DFT results

When GaScB2O6 (space group R-3, No. 148) (using the LuScB2O6 cell parameters) is calculated with PBEsol, the electron effective mass m* is 1.60 mₑ.